Within DFT-r2SCAN, the (131) surface of Nb5B6 in Cmmm is found to have a vacuum work function of 4.23 eV.
The (221) surface plane of TiTaRu2 in Fm-3m was studied in DFT-r2SCAN, where its vacuum work function equals 4.10 eV.
The (10-14) surface of Sc3Fe7B2 in R-3m was studied in DFT-r2SCAN, where its vacuum work function equals 3.63 eV.
Within r²SCAN+rVV10, the (0001) surface plane of Pd2Se3 in R-3m is found to have a vacuum work function of 5.46 eV.
Within DFT-r2SCAN, the (113) surface plane of Sc2NbNi9 in P4/mmm is found to have a vacuum work function of 4.43 eV.
Within DFT-r2SCAN, the (101) surface plane of Fe5Co4Ge in C2/m is found to have a vacuum work function of 4.83 eV.
The (211) surface plane of HfWTc2 in Fm-3m was studied in DFT-r2SCAN, where its vacuum work function equals 3.86 eV.
The (100) surface plane of Ti3Ge in I-4 was studied in DFT-r2SCAN, where its vacuum work function equals 3.80 eV.
Within DFT-r2SCAN, the (10-11) surface plane of skutterudite Co2Sn3Se3 (NSP calculation) is found to have a vacuum work function of 4.54 eV.
Within DFT-r2SCAN, the (001) surface plane of BaCr2As2 in I4/mmm is found to have a vacuum work function of 1.40 eV.
The (100) surface of Zr3Ir in I-42m was studied in DFT-r2SCAN, where its vacuum work function equals 3.55 eV.
Within DFT-r2SCAN, the (100) surface plane of MnCuAl2 in I4/mmm is found to have a vacuum work function of 4.57 eV.